HfSn3O8 (P-4m2) (on the lattice of HfZr3O8) was studied in PBEsol, where its calculated smallest direct gap equals 1.560 eV.